Computed values

Formula & Space group & Case & Method & Remark & Result \\
\hline
rutile TiO$_{2}$ with 1 Sr_Ti and 2 H_i per 16-f.u. cell & - & lowest arrangement found, stress-free, space group P1, the ideal rutile cell's axes a ≤ b, single domain at 0 K and fixed strain & DFT (LDA) & the same calculation in r2SCAN+rVV10 missed its lab check; the rutile cell can't hold a distortion that may lower it; undoped rutile TiO2 comes out much too soft & smallest principal static dielectric constant ε$_{s}$,min 92.2; middle eigenvalue of ε$_{static}$ 98.4; largest principal static dielectric constant 138 \\
bare Si(100), with buckled dimers (p(2×2)) & - & band of the Si-Si stretch of Si bonded to three C and Si (mixed with the motion of the slab's own bonds; one mode per cell) at the reacting site after the step SiMe3Cl → SiMe3* + Cl*, 1.2 nm² cell & rev-vdW-DF2 & the product may have lower forms & harmonic vibrational frequency 445 cm^-1 \\
polar orthorhombic (Pca21) ZrO2 with Ce on 12.5% of the cation sites, with the dopants clustered on neighbouring sites & - & stress-free, Zr28Ce4O64 cell, uniform polarization reversal through the tetragonal structure & r2SCAN+rVV10 & - & V$_{TS}$ per cation 34.81 Å^3; calculated electronic band gap (at the transition state) 2.5 eV \\
CuAu-I Ga$_{0.5}$Al$_{0.5}$As & - & $\mathrm{Mg_{i}}$, an ordered alloy & DFT (r2SCAN) & the guest may have taken a host atom's site & Bader charge on Mg for defect charge state q = 0 1.59 e \\
ZnInGaO4 & R3m & Mg on Zn's site, ordered model, neutral, 1e20 defects/cm³, 300 K, relaxation-time approximation & HSE06 (partly with r2SCAN force constants) + T-matrix and Boltzmann transport & the same calculation in r2SCAN missed its lab check; the real, disordered material conducts heat much less well & frequency up to which the spectral thermal conductivity integrates to 50% of κ$_{lat}$ 1.7 THz; MFP below which phonons contribute 50% of the lattice thermal conductivity 180 nm \\
TaH$_{2}$Cl⁻ formation by electron attachment to gas-phase TaH$_{2}$Cl$_{2}$ with loss of a neutral chlorine atom & - & - & ωB97M-V//ωB97X-D3(BJ) & not checked against measurements; a ground state's spin is unsure & thermodynamic energy threshold E$_{thr}$ at 0 K 4.00 eV \\
OH-terminated m-ZrO$_{2}$(-111) (4.5 bridging OH nm⁻²) & - & C atom (in C6H18HfN3; bonded to 3 H and N; one of 6 alike) of the adsorbed product of the step O-H* + Hf(NMe2)4 → O-Hf(NMe2)3* + HNMe2, coverage 0.75 per nm² & r2SCAN+rVV10 & the product may have lower forms & C-H bond length (min) 1.09 angstrom; distance from C to its farthest bonded H neighbor 1.10 angstrom; interatomic distance between bonded C and N atoms 1.46 angstrom; vertical position with respect to the top non-H surface atom prior to adsorption 1.7 angstrom \\
clean MgO(100) & - & reaction Mg* + HCOOH(g) → Mg(HCOO)* + H* (on O) at a top Mg atom (originally bonded to 5 O), 1.41 nm² cell & ωB97M-V//r2SCAN+rVV10 & not checked against measurements & ligand-uptake reaction energy -1.59 eV \\
wurtzite AlN doped with 50% Lu on the cation sites & - & stress-free, one quasi-random Al24Lu24N48 cell, single domain & DFT (r2SCAN) & the same calculation in r2SCAN+rVV10 missed its lab check & piezo coefficient d33 37.2 pm/V; piezo coefficient d31 -15.1 pm/V; piezo coefficient d15 -1.5 pm/V; effective piezoelectric coefficient d33,f of a clamped film along c 15.26 pm/V \\
an O vacancy holding one H in amorphous In-Ga oxide (In:Ga = 1:2) & - & charge 0, with H bonded to Ga at 1.58 Å, and 2.69 Å from the nearest O & DFT (r2SCAN) & a learned potential made the glass & QTAIM charge of H -0.41 e \\
polar orthorhombic (Pca21) Hf0.5Zr0.5O2 with Yb on 6.25% of the cation sites and compensating vacancies on 1.56% of the O sites & - & stress-free, one quasi-random Hf15Zr15Yb2O63 cell & r2SCAN+rVV10 & - & V/N$_{cation}$ 33.77 Å^3; average polar anion displacement relative to the fluorite structure 0.273 angstrom \\
wurtzite ZnO doped with 8.33% Be on the cation sites & - & (0001) film at -1% biaxial strain, one quasi-random Zn44Be4O48 cell, single domain & DFT (LDA) & not checked against measurements & piezoelectric coefficient e$_{33}$ 1.16 C m⁻²; piezoelectric coefficient e$_{31}$ -0.75 C m⁻²; piezoelectric coefficient e$_{15}$ -0.56 C m⁻²; effective piezoelectric stress coefficient e$_{31}$,f of a clamped film -1.29 C m⁻² \\
TiI4* + AlH3* ⟶ AlH3I* + TiI3* step at the Al-terminated γ-TiAl (110) slab & - & - & harmonic transition-state theory on rev-vdW-DF2 & this method missed its lab check on barriers; a bond is so stretched that an adsorbate may be little more than its pieces; only an estimate, as no saddle converged; further bonds break past the saddle & 300 °C reverse rate constant per site at unit coverages, log10(k/s⁻¹) -5.0 \\
Ir bulk crystal & Fm-3m & etch reaction Ir(s) + 2 HCl(g) + 3 CO(g) → IrCl2(CO)3(g) + H2(g) & r2SCAN+rVV10 & - & overall ΔE per removed atom -1.50 eV \\
isolated neutral H–O atom pair & - & lowest electronic state found, relative to the separate atoms & scalar-relativistic PBE0 & not checked against measurements & interaction energy ΔE$_{int}$ at 0.25 Å 147.2 eV; interaction energy ΔE$_{int}$ at 0.3 Å 96.29 eV; interaction energy ΔE$_{int}$ at 0.35 Å 63.40 eV; interaction energy ΔE$_{int}$ at 0.4 Å 41.55 eV; interaction energy ΔE$_{int}$ at 0.45 Å 26.75 eV; interaction energy ΔE$_{int}$ at 0.5 Å 16.60 eV \\
a 4-atom Ir cluster on graphene & - & lowest form found, unreacted with the surface & DFT-PBEsol & the same calculation in r2SCAN+rVV10 missed its lab check & energy released per atom when isolated adatoms aggregate into the cluster (positive if exothermic) 2.71 eV; energy required to detach a single atom from the cluster onto the bare surface as an isolated adatom 4.03 eV; energy per atom relative to the bulk metal 3.85 eV; per-atom atomisation energy of the adsorbed cluster into gas-phase atoms, leaving the clean slab 4.52 eV; fragmentation energy, N → 2 + 2 atoms, both fragments adsorbed 3.81 eV \\